DFT results

Crystal; Space group; Method; Mass density [g/cm³]; Formation energy ΔE_cp relative to the most competing phases [meV atom⁻¹]; Cohesive energy (E_coh) [eV atom⁻¹]; Density of states at the Fermi level [per eV per atom]
CoGaNbS4; P-4m2; r2SCAN+rVV10; 4.78; 122; 4.71; 0.36